First-principles data

DFT-r2SCAN run on YCo₂Si₄ [Pnma, No. 62] finished: average interband ε₂ between 800 and 2500 nm = 19
DFT-r2SCAN run on HfRh6Zn5 [Cmmm] finished: average interband ε₂ between 800 and 2500 nm = 30
DFT-r2SCAN run on Zr3NiPt2ZnAl2 [Amm2] finished: average interband ε₂ between 800 and 2500 nm = 30
DFT-r2SCAN run on Ti4GaGeN2 [P-6m2] finished: average interband ε₂ between 800 and 2500 nm = 37
DFT-r2SCAN run on Hf2AlGe [P21/m] finished: average interband ε₂ between 800 and 2500 nm = 20
DFT-r2SCAN run on Hf₄AlP [P4/mcc, No. 124] finished: average interband ε₂ between 800 and 2500 nm = 33
DFT-r2SCAN run on NdFe₂Si₂ [I4/mmm, No. 139] finished: average interband ε₂ between 800 and 2500 nm = 27
DFT-r2SCAN run on Ag₂SnAsS₄ [P1, No. 1] finished: average interband ε₂ between 800 and 2500 nm = 8.0
DFT-r2SCAN run on ScTaRu [I4/mmm] finished: average interband ε₂ between 800 and 2500 nm = 27
DFT-r2SCAN run on CaCu₆Au₆ [Immm, No. 71] finished: average interband ε₂ between 800 and 2500 nm = 45
DFT-r2SCAN run on CaYGa₃ [Cmcm, No. 63] finished: average interband ε₂ between 800 and 2500 nm = 23
DFT-r2SCAN run on Y₄MgAl₃ [P4/mmm, No. 123] finished: average interband ε₂ between 800 and 2500 nm = 18
DFT-r2SCAN run on MoRhPdPt [P4mm] finished: average interband ε₂ between 800 and 2500 nm = 58
r2SCAN+rVV10 run on Co₂PtSe₆ [C2/m, No. 12] finished: average interband ε₂ between 800 and 2500 nm = 18
DFT-r2SCAN run on Pd₂PtCu₅ [I4/mmm, No. 139] finished: average interband ε₂ between 800 and 2500 nm = 47
DFT-r2SCAN run on YCrMnSi₂ [I4̄m2, No. 119] finished: average interband ε₂ between 800 and 2500 nm = 18
DFT-r2SCAN run on Sc₂PdSi₃ [Fmmm, No. 69] finished: average interband ε₂ between 800 and 2500 nm = 22
DFT-r2SCAN run on Ca₅Cu₂In [I4/mcm, No. 140] finished: average interband ε₂ between 800 and 2500 nm = 35
DFT-r2SCAN run on Y₂WC₂ [P4₂/mnm, No. 136] finished: average interband ε₂ between 800 and 2500 nm = 24
r2SCAN+rVV10 run on Sc3Sb2Te [Immm] finished: average interband ε₂ between 800 and 2500 nm = 6.9
DFT-r2SCAN run on La3Ge4 [Cmcm] finished: average interband ε₂ between 800 and 2500 nm = 27
DFT-r2SCAN run on Nb5Rh4Ir [P4/mmm] finished: average interband ε₂ between 800 and 2500 nm = 24
DFT-r2SCAN run on Tb₃ReB₇ [Cmcm, No. 63] finished: average interband ε₂ between 800 and 2500 nm = 19
DFT-r2SCAN run on Cu₅Zn₄ [I4/mmm, No. 139] finished: average interband ε₂ between 800 and 2500 nm = 6.4